Computed values

L10 PtMn, Sn at the Pt position (Sn$_{Pt}$), 1/16 substitution
functional: DFT (PBEsol)
remark: doubtful: the run may have ended in a false, metastable or unconverged electronic or spin state
density of electronic states g(E) within roughly 0.4 eV on either side of the Fermi level: 0.519 states/eV per atom
largest local spin magnetic moment μ$_{spin}$: 3.497 Bohr magnetons

PdAu$_{2}$Sn$_{6}$ (space group C2/m), (100)-oriented surface, 15.1 Å thick
functional: HSE12s
density of electronic states g(E) within roughly 0.2 eV on either side of the Fermi level: 0.411 states/eV per atom

Ir3CoSi2 (space group Pmc21), (110) surface, 3.5 Å film
functional: SevenNet-l3i5 (machine-learned potential)
γ$_{surf}$: 2.4 J m⁻²

ordered MoSe$_{1.5}$S$_{0.5}$ (space group P$\bar{1}$)
functional: rVV10
density of electronic states g(E) within roughly 0.4 eV on either side of the Fermi level: 0.357 states/eV per atom